Calculated properties

HSE06 hybrid DFT predicts that technetium substituting for zinc in B4 zinc(II) oxide (charge +2, spin 1/2, about Cs symmetry, nucleus: Zn with 4 O at 1.91 to 2.19 Å, 3.02 Å from the atom with the most spin) (remark: the ground state is unsure; the isotropic part lacks core polarization) has an isotropic ⁶⁷Zn hyperfine coupling a of 17.0 MHz and an axial ⁶⁷Zn hyperfine coupling b (A∥ = a + 2b) of 0.45 MHz.